Simulation summary

Formula & Space group & Functional & Result \\
\hline
La$_2$Zn$_3$InGa$_4$ & No. 115 & DFT-r2SCAN & electron occupation of the 5d subshell per lanthanum atom 2.3; La 5d-band center vs. E$_F$ (occupied states) -2.39 eV; electron occupation of the 4f subshell per lanthanum atom 0.2; La 4f-band center vs. E$_F$ (occupied states) -1.54 eV; electron occupation of the 3d subshell per zinc atom 9.9; Zn 3d-band center vs. E$_F$ (occupied states) -7.68 eV \\
Rb3NbTe3Se & R3m & r2SCAN+rVV10 & minimum niobium–selenium bond distance d$_{min}$ 2.37 Å; minimum niobium–tellurium bond distance d$_{min}$ 2.64 Å; minimum rubidium–selenium bond distance d$_{min}$ 3.33 Å \\
LiTl$_2$InCl$_6$ & No. 225 & r2SCAN+rVV10 & bulk modulus B 32 GPa \\
BaMg$_3$(CO$_3$)$_4$ & No. 155 & DFT-r2SCAN & average volume of barium atoms by Bader partitioning 21.6 Å³; average volume of magnesium atoms by Bader partitioning 4.8 Å³; average volume of carbon atoms by Bader partitioning 3.0 Å³; average volume of oxygen atoms by Bader partitioning 14.2 Å³ \\
InSAt & P21/c & r2SCAN+rVV10 & average In Bader charge 1.23 e; average S Bader charge -0.89 e; average At Bader charge -0.34 e \\
CuGa$_2$AsS$_2$ & No. 119 & r2SCAN shifted to the HSE06 gap & ordinary refractive index at 589 nm 3.01; n (E ∥ c, λ = 589 nm) 3.12 \\
Pd$_6$CuAg$_2$ & No. 69 & DFT-r2SCAN & abs. cross section per particle volume (small sphere in water, 400–700 nm) 20 μm²/μm³; abs. cross section per particle volume (small sphere in water, 700–1350 nm) 4.1 μm²/μm³ \\
RbGe$_2$VCl$_8$ & No. 2 & r2SCAN+U+rVV10 shifted to the HSE06 gap & RI (long-wavelength limit) 1.95; high-frequency dielectric constant ε$_∞$ 3.79; RI at 589 nm 2.03; zero-frequency electronic birefringence Δn(0) 0.097; birefringence at a wavelength of 589 nm 0.165; optical absorption edge at 1 μm⁻¹ (direct transitions only) 2.60 eV \\